{"formula": "Cu(C2H8N2)(OH)(H2O)2⁺ (aq)", "case": "square pyramidal, doublet, ligand bound by 2 amine N; ligand, in any protonation state: ethylenediamine", "xc": "ωB97M-V/SMD//B3LYP-D4 with no outer waters", "IAO charge on Cu [e]": 1.35, "intrinsic atomic orbital charge on the ethylenediamine ligand [e]": 0.32, "IAO group charge averaged over the water ligands [e]": 0.06, "OH ligand charge (IAO) [e]": -0.78, "most positive IAO partial charge among the hydrogen atoms [e]": 0.433, "atomic spin population of copper": 0.69}
{"formula": "[Cu(SO4)(OH)(H2O)3]- (solvent: water)", "case": "square pyramidal, doublet, ligand bound by 1 sulfuryl O; ligand, in any protonation state: sulfate", "xc": "ωB97M-V/SMD//B3LYP-D4 with no outer waters", "IAO charge on Cu [e]": 1.41, "IAO-derived net charge of bound SO4 [e]": -1.69, "IAO group charge averaged over the water ligands [e]": 0.02, "OH ligand charge (IAO) [e]": -0.77, "most positive IAO partial charge among the hydrogen atoms [e]": 0.435, "atomic spin population of copper": 0.74}
{"formula": "[Cu(C3H3NS)(H2O)5]²⁺ complex in water", "case": "octahedral, doublet, ligand bound by 1 ring N; ligand, in any protonation state: thiazole", "xc": "ωB97M-V/SMD//B3LYP-D4 with no outer waters", "IAO charge on Cu [e]": 1.45, "intrinsic atomic orbital charge on the thiazole ligand [e]": 0.16, "IAO group charge averaged over the water ligands [e]": 0.08, "most positive IAO partial charge among the hydrogen atoms [e]": 0.440, "atomic spin population of copper": 0.78}
{"formula": "aqueous [Cu(NO2)(H2O)3] complex", "case": "roughly tetrahedral, singlet, ligand bound by 1 N; ligand, in any protonation state: nitrite", "xc": "ωB97M-V/SMD//B3LYP-D4 with no outer waters", "IAO charge on Cu [e]": 0.73, "IAO-derived net charge of bound NO2 [e]": -0.83, "IAO group charge averaged over the water ligands [e]": 0.03, "most positive IAO partial charge among the hydrogen atoms [e]": 0.433}
{"formula": "aqueous [Cu(C4H5NO4)(H2O)]⁻", "case": "T-shaped, singlet, ligand bound by 1 amine N and 1 carboxyl O; ligand, in any protonation state: L-aspartate", "xc": "ωB97M-V/SMD//B3LYP-D4 with no outer waters", "IAO charge on Cu [e]": 0.70, "intrinsic atomic orbital charge on the L-aspartate ligand [e]": -1.80, "OH2 ligand group charge from intrinsic atomic orbital analysis [e]": 0.10, "most positive IAO partial charge among the hydrogen atoms [e]": 0.440}
{"formula": "[Cu(C2H5O7P2)(H2O)4]- (solvent: water)", "case": "distorted square pyramidal, doublet, ligand bound by 1 phosphoryl O, protonated at alcohol O and phosphoryl O; ligand, in any protonation state: 1-hydroxyethane-1,1-diphosphonate", "xc": "ωB97M-V/SMD//B3LYP-D4 with no outer waters", "IAO charge on Cu [e]": 1.44, "intrinsic atomic orbital charge on the 1-hydroxyethane-1,1-diphosphonate ligand [e]": -2.47, "IAO group charge averaged over the water ligands [e]": 0.01, "most positive IAO partial charge among the hydrogen atoms [e]": 0.439, "atomic spin population of copper": 0.77}
{"formula": "aqueous [Cu(C7H3NO4)(H2O)2] complex", "case": "square pyramidal, doublet, ligand bound by 2 carboxyl O and 1 ring N; ligand, in any protonation state: dipicolinate", "xc": "ωB97M-V/SMD//B3LYP-D4 with no outer waters", "IAO charge on Cu [e]": 1.40, "intrinsic atomic orbital charge on the dipicolinate ligand [e]": -1.54, "IAO group charge averaged over the water ligands [e]": 0.07, "most positive IAO partial charge among the hydrogen atoms [e]": 0.445, "atomic spin population of copper": 0.72}
{"formula": "aqueous [Cu(HO2)2(H2O)3]", "case": "square pyramidal, doublet, ligand bound by 2 O, protonated at O ×2; ligand, in any protonation state: peroxide", "xc": "ωB97M-V/SMD//B3LYP-D4 with no outer waters", "IAO charge on Cu [e]": 1.35, "mean q_IAO per HO2 ligand [e]": -0.72, "IAO group charge averaged over the water ligands [e]": 0.03, "most positive IAO partial charge among the hydrogen atoms [e]": 0.431, "atomic spin population of copper": 0.68}
{"formula": "aqueous [Cu(C2O4)(H2O)4] complex", "case": "octahedral, doublet, ligand bound by 2 carboxyl O; ligand, in any protonation state: oxalate", "xc": "ωB97M-V/SMD//B3LYP-D4 with no outer waters", "IAO charge on Cu [e]": 1.42, "intrinsic atomic orbital charge on the oxalate ligand [e]": -1.68, "IAO group charge averaged over the water ligands [e]": 0.06, "most positive IAO partial charge among the hydrogen atoms [e]": 0.439, "atomic spin population of copper": 0.76}
{"formula": "aqueous [Cu(C2H6O7P2)(H2O)3] complex", "case": "square pyramidal, doublet, ligand bound by 2 phosphoryl O, protonated at alcohol O and phosphoryl O ×2; ligand, in any protonation state: 1-hydroxyethane-1,1-diphosphonate", "xc": "ωB97M-V/SMD//B3LYP-D4 with no outer waters", "IAO charge on Cu [e]": 1.45, "intrinsic atomic orbital charge on the 1-hydroxyethane-1,1-diphosphonate ligand [e]": -1.64, "IAO group charge averaged over the water ligands [e]": 0.06, "most positive IAO partial charge among the hydrogen atoms [e]": 0.442, "atomic spin population of copper": 0.77}